Computed values

complexation reaction [Ru(OH)4(H2O)2] + NH3 ⇌ [Ru(NH3)(OH)4(H2O)] + H2O in aqueous medium by LC-ωPBE-D3(BJ)/SMD//B3LYP-D4 with no outer waters (remark: not checked against measurements, and ωB97M-V/SMD's mean absolute error on binding constants is 8.1 log units) => decadic logarithm of Keq at 25 °C 9.1
complexation reaction [Zr(OH)4(H2O)2] + CH4N2O ⇌ [Zr(CH4N2O)(OH)4(H2O)] + H2O in aqueous medium, ligand, in any protonation state: urea by ωB97M-V/C-PCM//B3LYP-D4 with no outer waters (remark: not checked against measurements, and ωB97M-V/SMD's mean absolute error on binding constants is 8.1 log units) => decadic logarithm of Keq at 25 °C 2.1
aqueous equilibrium [TiO(H2O)5]²⁺ + HSO4⁻ + H⁺ ⇌ [Ti(SO4)(H2O)5]²⁺ + H2O, ligand, in any protonation state: sulfate by LC-ωPBE-D3(BJ)/SMD//B3LYP-D4 with no outer waters and a literature proton hydration energy (remark: not checked against measurements, and ωB97M-V/SMD's mean absolute error on binding constants is 8.1 log units) => decadic logarithm of Keq at 25 °C -13.9
complexation reaction [MoF(OH)3(H2O)2] + HF ⇌ [MoF2(OH)2(H2O)2] + H2O in aqueous medium by ωB97M-V/SMD//B3LYP-D4 with no outer waters (remark: not checked against measurements, and ωB97M-V/SMD's mean absolute error on binding constants is 8.1 log units) => decadic logarithm of Keq at 25 °C 7.8, standard Gibbs free energy of reaction at 25 °C -44.6 kJ mol⁻¹
the aqueous equilibrium [Si(C2O4)(OH)4]²⁻ + C2H2O4 ⇌ [Si(C2O4)2(OH)2]²⁻ + 2 H2O, ligand, in any protonation state: oxalate by r2SCAN-D4/SMD//B3LYP-D4 with no outer waters (remark: not checked against measurements, and ωB97M-V/SMD's mean absolute error on binding constants is 8.1 log units) => decadic logarithm of Keq at 25 °C 18.3
aqueous equilibrium [WO3(OH)]⁻ + C3H4O4 ⇌ [WO2(C3H2O4)(OH)(H2O)]⁻, ligand, in any protonation state: malonate by LC-ωPBE-D3(BJ)/SMD//B3LYP-D4 with no outer waters (remark: not checked against measurements, and ωB97M-V/SMD's mean absolute error on binding constants is 8.1 log units) => decadic logarithm of Keq at 25 °C 4.8
aqueous-phase conversion of [Hf(OH)6]²⁻ to [Hf(C6H4O2)(OH)4]²⁻ with uptake of one C6H6O2 and release of 2 H2O, ligand, in any protonation state: catecholate by ωB97M-V/SMD//B3LYP-D4 with 12 explicit outer waters plus a DLPNO-CCSD(T) correction found without them (remark: not checked against measurements, and ωB97M-V/SMD's mean absolute error on binding constants is 1.8 log units; a structure keeps a stray imaginary mode) => decadic logarithm of Keq at 25 °C 10.5
aqueous-phase conversion of [Ge(OH)6]²⁻ to [Ge(C6H4O7)(OH)2(H2O)]²⁻ with uptake of one C6H8O7 and release of 3 H2O, ligand, in any protonation state: citrate by PBE0-D3(BJ)/SMD//B3LYP-D4 with 12 explicit outer waters (remark: not checked against measurements, and ωB97M-V/SMD's mean absolute error on binding constants is 1.8 log units) => decadic logarithm of Keq at 25 °C 18.1
reaction [SiO(OH)3]⁻ + C6H6O2 ⇌ [Si(C6H4O2)(OH)3]⁻ + H2O in aqueous solution, ligand, in any protonation state: catecholate by ωB97M-V/SMD//B3LYP-D4 with 12 explicit outer waters (remark: not checked against measurements, and ωB97M-V/SMD's mean absolute error on binding constants is 1.8 log units) => decadic logarithm of Keq at 25 °C 1.0, standard Gibbs free energy of reaction at 25 °C -5.6 kJ mol⁻¹
aqueous equilibrium [SiO(OH)3]⁻ + C2H5NO2 ⇌ [Si(C2H4NO2)(OH)4]⁻, ligand, in any protonation state: glycinate by ωB97M-V/SMD//B3LYP-D4 with no outer waters (remark: not checked against measurements, and ωB97M-V/SMD's mean absolute error on binding constants is 8.1 log units) => decadic logarithm of Keq at 25 °C -1.0, standard Gibbs free energy of reaction at 25 °C 5.6 kJ mol⁻¹
complexation reaction [TaO(OH)3(H2O)2] + H3PO4 ⇌ [Ta(HPO4)(OH)3(H2O)2] + H2O in aqueous medium, ligand, in any protonation state: phosphate by DLPNO-CCSD(T)/CBS//B3LYP-D4 plus ωB97M-V/SMD solvation with no outer waters (remark: not checked against measurements, and ωB97M-V/SMD's mean absolute error on binding constants is 8.1 log units) => decadic logarithm of Keq at 25 °C 3.8
exchange equilibrium [GeF4(OH)2]^2- + HF <=> [GeF5(OH)]^2- + H2O in aqueous medium by ωB97M-V/SMD//B3LYP-D4 with 12 explicit outer waters plus a DLPNO-CCSD(T) correction found without them (remark: not checked against measurements, and ωB97M-V/SMD's mean absolute error on binding constants is 1.8 log units) => decadic logarithm of Keq at 25 °C 5.6
binding of neutral C6H5NO2 to [TaO(OH)3(H2O)2] in water yielding [TaO(C6H4NO2)(OH)2(H2O)] and 2 H2O, ligand, in any protonation state: picolinate by ωB97M-V/C-PCM//B3LYP-D4 with no outer waters (remark: not checked against measurements, and ωB97M-V/SMD's mean absolute error on binding constants is 8.1 log units) => decadic logarithm of Keq at 25 °C 10.8
binding of CH3O3S⁻ to [Zr(OH)4(H2O)2] in water with uptake of one H⁺ to form [Zr(CH3O3S)(OH)3(H2O)2] and H2O, ligand, in any protonation state: methanesulfonate by PBE0-D3(BJ)/SMD//B3LYP-D4 with 12 explicit outer waters (remark: not checked against measurements, and ωB97M-V/SMD's mean absolute error on binding constants is 1.8 log units) => decadic logarithm of Keq at 25 °C 3.9
binding of neutral C6H9N3O2 to [Ti(OH)4(H2O)2] in water yielding [Ti(C6H8N3O2)(OH)3] and 3 H2O, ligand, in any protonation state: L-histidinate by r2SCAN-D4/SMD//B3LYP-D4 with 12 explicit outer waters (remark: not checked against measurements, and ωB97M-V/SMD's mean absolute error on binding constants is 1.8 log units) => decadic logarithm of Keq at 25 °C 6.8
aqueous ligand substitution [PtCl2(OH)2(H2O)2] + H⁺ + Cl⁻ → [PtCl3(OH)(H2O)2] + H2O by ωB97M-V/SMD//B3LYP-D4 with 12 explicit outer waters plus a DLPNO-CCSD(T) correction found without them (remark: not checked against measurements, and ωB97M-V/SMD's mean absolute error on binding constants is 1.8 log units) => decadic logarithm of Keq at 25 °C 6.8
the aqueous equilibrium [Ti(OH)4(H2O)2] + C6H6O3 ⇌ [Ti(C6H5O3)(OH)3(H2O)] + 2 H2O, ligand, in any protonation state: maltolate by PBE0-D3(BJ)/SMD//B3LYP-D4 with no outer waters (remark: not checked against measurements, and ωB97M-V/SMD's mean absolute error on binding constants is 8.1 log units) => decadic logarithm of Keq at 25 °C 10.5
aqueous conversion of [VOF2(HF)(H2O)2]⁺ and HF into [VOF2(HF)2(H2O)]⁺ and H2O by ωB97M-V/SMD//B3LYP-D4 with no outer waters (remark: not checked against measurements, and ωB97M-V/SMD's mean absolute error on binding constants is 8.1 log units) => decadic logarithm of Keq at 25 °C -10.7, standard Gibbs free energy of reaction at 25 °C 61.2 kJ mol⁻¹
the aqueous equilibrium [MoO3(OH)]⁻ + C9H7NO ⇌ [MoO3(C9H6NO)(H2O)]⁻, ligand, in any protonation state: 8-hydroxyquinolinate by ωB97M-V/SMD//B3LYP-D4 with no outer waters (remark: not checked against measurements, and ωB97M-V/SMD's mean absolute error on binding constants is 8.1 log units) => decadic logarithm of Keq at 25 °C -1.4, standard Gibbs free energy of reaction at 25 °C 8.3 kJ mol⁻¹
binding of neutral C4H7NO4 to [TaO(OH)3(H2O)2] in water yielding [Ta(C4H5NO4)(OH)3] and 3 H2O, ligand, in any protonation state: L-aspartate by PBE0-D3(BJ)/SMD//B3LYP-D4 with 12 explicit outer waters (remark: not checked against measurements, and ωB97M-V/SMD's mean absolute error on binding constants is 1.8 log units) => decadic logarithm of Keq at 25 °C 5.1
complexation reaction [WOF2(OH)(H2O)2] + HF ⇌ [WOF3(H2O)2] + H2O in aqueous medium by ωB97M-V/SMD//B3LYP-D4 with 12 explicit outer waters (remark: not checked against measurements, and ωB97M-V/SMD's mean absolute error on binding constants is 1.8 log units) => decadic logarithm of Keq at 25 °C 2.7, standard Gibbs free energy of reaction at 25 °C -15.7 kJ mol⁻¹
aqueous-phase conversion of [TiO(OH)4]²⁻ to [Ti(C6H5O7)(OH)3]²⁻ with uptake of one C6H8O7 and release of 2 H2O, ligand, in any protonation state: citrate by LC-ωPBE-D3(BJ)/SMD//B3LYP-D4 with no outer waters (remark: not checked against measurements, and ωB97M-V/SMD's mean absolute error on binding constants is 8.1 log units) => decadic logarithm of Keq at 25 °C 31.2
reaction [NbOF(OH)3(H2O)]⁻ + HF ⇌ [NbOF2(OH)2(H2O)]⁻ + H2O in aqueous solution by r2SCAN-D4/SMD//B3LYP-D4 with 12 explicit outer waters (remark: not checked against measurements, and ωB97M-V/SMD's mean absolute error on binding constants is 1.8 log units) => decadic logarithm of Keq at 25 °C 7.7
the aqueous equilibrium [Hf(OH)4(H2O)2] + NH3 ⇌ [Hf(NH3)(OH)4(H2O)] + H2O by LC-ωPBE-D3(BJ)/SMD//B3LYP-D4 with no outer waters (remark: not checked against measurements, and ωB97M-V/SMD's mean absolute error on binding constants is 8.1 log units) => decadic logarithm of Keq at 25 °C 3.7
ligand exchange reaction [RuF(OH)(H2O)4]²⁺ + HF → [RuF2(H2O)4]²⁺ + H2O in water by r2SCAN-D4/SMD//B3LYP-D4 with no outer waters (remark: not checked against measurements, and ωB97M-V/SMD's mean absolute error on binding constants is 8.1 log units) => decadic logarithm of Keq at 25 °C 1.0
binding of HSO4⁻ to [Sn(OH)4(H2O)2] in water with uptake of one H⁺ to form [Sn(SO4)(OH)2(H2O)3] and H2O, ligand, in any protonation state: sulfate by PBE0-D3(BJ)/SMD//B3LYP-D4 with 12 explicit outer waters (remark: not checked against measurements, and ωB97M-V/SMD's mean absolute error on binding constants is 1.8 log units) => decadic logarithm of Keq at 25 °C 4.0
[MoO4]²⁻(aq) + C4H6O6(aq) ⇌ [MoO2(C4H3O6)(OH)(H2O)]²⁻(aq), ligand, in any protonation state: L-tartrate by PBE0-D3(BJ)/SMD//B3LYP-D4 with no outer waters (remark: not checked against measurements, and ωB97M-V/SMD's mean absolute error on binding constants is 8.1 log units) => decadic logarithm of Keq at 25 °C 9.2
exchange equilibrium [SiO2(OH)2]^2- + C2H4O2 <=> [SiO2(C2H3O2)(OH)]^2- + H2O in aqueous medium, ligand, in any protonation state: acetate by PBE0-D3(BJ)/SMD//B3LYP-D4 with no outer waters (remark: not checked against measurements, and ωB97M-V/SMD's mean absolute error on binding constants is 8.1 log units) => decadic logarithm of Keq at 25 °C 0.2
formation of [Ge(C2O4)(OH)2(H2O)2] from [Ge(OH)4] and C2H2O4 in aqueous solution, ligand, in any protonation state: oxalate by r2SCAN-D4/SMD//B3LYP-D4 with no outer waters (remark: not checked against measurements, and ωB97M-V/SMD's mean absolute error on binding constants is 8.1 log units) => decadic logarithm of Keq at 25 °C -1.3
aqueous equilibrium [MoO2F2(OH)]⁻ + HF ⇌ [MoO2F3(H2O)]⁻ by ωB97M-V/SMD//B3LYP-D4 with no outer waters (remark: not checked against measurements, and ωB97M-V/SMD's mean absolute error on binding constants is 8.1 log units) => decadic logarithm of Keq at 25 °C 6.1, standard Gibbs free energy of reaction at 25 °C -34.6 kJ mol⁻¹
[SiO2(OH)2]²⁻(aq) + C2H2O4(aq) ⇌ [Si(C2O4)(OH)4]²⁻(aq), ligand, in any protonation state: oxalate by r2SCAN-D4/SMD//B3LYP-D4 with 12 explicit outer waters (remark: not checked against measurements, and ωB97M-V/SMD's mean absolute error on binding constants is 1.8 log units) => decadic logarithm of Keq at 25 °C 5.0
reaction [HfF(OH)(H2O)5]²⁺ + HF ⇌ [HfF2(H2O)6]²⁺ in aqueous solution by r2SCAN-D4/SMD//B3LYP-D4 with 12 explicit outer waters (remark: not checked against measurements, and ωB97M-V/SMD's mean absolute error on binding constants is 1.8 log units) => decadic logarithm of Keq at 25 °C 2.5